Calculated properties

tetragonal gallium selenide (Ga2Se5) (I4/m) by GGA-PBEsol -> B0 25 GPa
orthorhombic calcium aluminum telluride (CaAl2Te4) (Cccm) by r²SCAN -> me* 0.32 m_0